Simulation summary

r2SCAN on HSE06 geometries run on monoclinic HfO2, S_{O}-Ti_{Hf} associate, charge +1, spin 1/2, on the O site with 3 Hf at a mean 2.08 Å, about C1 symmetry, nucleus: Ti with 6 O at 1.87 to 2.45 Å and 1 S at 2.32 Å, part of the defect, 2.32 Å from the atom with the most spin (remark: this charge is never the stable one) finished: N↑ − N↓ in the atom's Voronoi cell = 0.011 electrons
HSE06 run on 4H-SiC, Ti_{Si}-C_{i} associate, 4H polytype, charge +1, spin 1/2, on the quasi-cubic site of Si, about Cs symmetry, nucleus: Si with 4 C at 1.86 to 1.93 Å, 4.54 Å from the atom with the most spin (remark: this charge is never the stable one) finished: N↑ − N↓ in the atom's Voronoi cell = 0.019 electrons, Ns↑ − Ns↓ in the atom's PAW sphere = 0.004 electrons, spin-up minus spin-down p occupation in the atom's PAW sphere = 0.009 electrons, integrated d spin density inside the atomic PAW sphere = 0.004 electrons
PBEsol on HSE06 geometries run on diamond cubic Si (space group Fd-3m), Ga on Si's site next to S on Si's site, charge 0, spin 1/2, about C3v symmetry, nucleus: Si with 4 Si at 2.36 Å, 5.88 Å from the atom with the most spin, mean of 3 alike (remark: probably depends on the cell's size) finished: N↑ − N↓ in the atom's Voronoi cell = 0.005 electrons